- NbWS4 (P2/m): RPA@r²SCAN (remark: doubtful: the cell and its end members may not have kept one structure) alloy formation enthalpy from the R-3m parent compounds NbS2 and WS2 7.515 meV atom⁻¹